Calculated properties

PBEsol predicts that the (010) surface of Ti2ZnGe3 in Amm2 (9.1 Å film) has a calculated band gap of 0.00 eV.

WC predicts that the scandium niobium boride Sc2NbB6 in P6/mmm has a density of states within about 0.4 eV of the Fermi level of 0.182 states/eV per atom.

r2SCAN gives a neutral Ag-on-In antisite in AgInGa2 in P4/mmm (32-atom cell) a density of states within about 0.4 eV of the Fermi level of 0.368 states/eV per atom.

PET-OMat-S (machine-learned potential) predicts that the La5NS4(100) surface in I4/mmm (thickness t = 8.1 Å) has a surface energy of 0.75 J/m2.

r2SCAN gives As5Ga8P3 in R3m a lattice constant a of 3.950 Å and a lattice constant c of 77.44 Å.

HSE06 predicts that a (11-20)-oriented surface of lutetium thallium sulfide LuTlS2 in R-3m (thickness t = 7.7 Å) has a surface energy of 0.63 J/m2.

r2SCAN predicts that YNiIn in P31m has a lattice constant a of 7.437 Å and a lattice constant c of 3.758 Å.

r2SCAN+rVV10 gives Ir substituting for Ge in half-Heusler TiPtGe in F-43m (1 in 8) (remark: doubtful: it includes the strain energy of another functional's geometry) a substitution energy of 3.43 eV.

r2SCAN predicts that a neutral Cs interstitial in ClCsHRb in R3m (28-atom supercell, elemental reference states) has a formation energy of 2.07 eV.

N12 gives Ca replacing Mg (site 1 of 2) in Mg-W-Pt compound Mg3WPt12 in P4/mmm (1 out of 6) a density of states within about 0.4 eV of the Fermi level of 0.693 states/eV per atom.

PBEsol+D3(BJ) predicts that a neutral F vacancy (site 1 of 2) in post-perovskite NaZnF3 in Cmcm (30-atom cell) has a largest spin moment on one atom of 0.120 μB.

r2SCAN predicts that a (010)-oriented surface of scandium titanium germanide ScTiGe4 in Amm2 (thickness t = 9.3 Å) has a mean distance to the nearest neighbour of 2.614 Å, a distance between the film's outermost nuclei of 7.814 Å and a shortest distance between two atoms of 2.469 Å.